| compound | space group | functional | result |
|---|---|---|---|
| Hf5Mg3B8 | P-6m2, no. 187 | r2SCAN | bulk modulus 139 GPa |
| (100) Cr4La4O11 surface | P2/c, no. 13 | r2SCAN+U | surface energy 1.4 J/m² |